First-principles data

Calculations on interstitial gold in 2H-SiC (P6$_{3}$mc) with r2SCAN, against HSE06's band edges yield a donor level below the CBM of 1.21 eV, an acceptor level above the VBM of 2.52 eV and a trap depth of the deepest defect level, relative to the nearest band edge of 1.21 eV.
With r2SCAN, we obtain for the (111) surface of Y12Pd5In (Immm) a surface energy of 1.14 J/m².